First-principles data

formula, symmetry, case, lab value, functional, remark, result
Zn2OCl2, "Fddd, orthorhombic", -, -, LDA, -, hole mass (harmonic mean over directions) 1.508 m_e
C2As2F12N2Te4, "P2_1/c, monoclinic", under 2 GPa pressure, -, BEEF-vdW, doubtful, hole mass (harmonic mean over directions) 3.838 m_e
SrZnSi2O6, "R-3, rhombohedral", -, -, PBEsol, doubtful, hole mass (harmonic mean over directions) 1.889 m_e
In3Ga2AlP6, "Pm, monoclinic", under 1.5 GPa pressure, -, PBEsol, -, hole mass (harmonic mean over directions) 0.224 m_e
MgBeSi2As4, I-4, -2% biaxial strain in the (001) plane, -, r²SCAN, -, "hole mass (harmonic mean over directions) 0.273 m_e; energy relative to the unstrained cell 6.349 meV/atom; mean in-plane stress, positive in tension -2.448 GPa"
BaAlBO3F2, P63/m, at 12 GPa, -, r²SCAN, doubtful: two programs disagree under PBEsol, hole mass (harmonic mean over directions) 3.709 m_e
Ca3SeTe2, "P-3m1, trigonal", cell parameters taken from Ca3STe2, -, MVS, -, hole mass (harmonic mean over directions) 0.395 m_e
6H-SiC, P63mc, +0.75% shear strain between [1-100] and [11-20], "unstrained SiC (6H, P63mc): hole mass = 1 m_e (single overall value)", r²SCAN, -, hole mass (harmonic mean over directions) 0.603 m_e; median energy of the optical transitions 8.017 eV; energy relative to the unstrained cell 0.379 meV/atom; shear stress 1.558 GPa